DFT results

compound, system, theory, remark, weakening of adsorption relative to the clean surface (positive if weaker) [eV]
single H atom on the Rh(111) surface bearing 2.5 CH3C5H4 per nm², A = 1.57 nm², rev-vdW-DF2, this method missed its lab check on clean surfaces; the clean surface's cell may differ in width, 0.11